LiFe₄GaO₈ (space group R3m) by r²SCAN => net spin moment 0.71 μB per atom; vs lab value: Li0.5Fe2Ga0.5O4 (alloy): saturation moment per atom = 0.471 μB (78 K, quenched from 1200 °C)
lanthanum copper oxyselenide (space group P4/nmm) by r²SCAN+rVV10 => shear modulus G 36 GPa, tensile modulus 94 GPa
SbAsTeS (space group P2₁/m) by vdW-DF-cx => mass density 5.72 g/cc, energy above the lowest-energy combination of other phases 58 meV per atom, electronic density of states at the Fermi level N(EF) 0.11 per eV per atom
Cs2V2ClF5 (space group Amm2) by r²SCAN+U => net spin moment 0.00 μB per atom
CaMgTe₂ (space group P4/nmm) by LAK => calculated Eg (LAK) 1.33 eV
Cr4MnGaSi2 (space group I4/mcm), double counting: fixed, kelvin: 600 by PBEsol+DMFT at 600 K with a fixed double counting => DMFT magnetic-ion character of the band-edge states (lesser of the two edge values, 0 if there is no gap or a broad band defines it) 0.0 %
K2BaO2 (space group P-3m1) by HSE => calculated direct band gap 4.17 eV
Cs3TaSnP4 (space group Cmm2) by HSE => calculated direct band gap 1.61 eV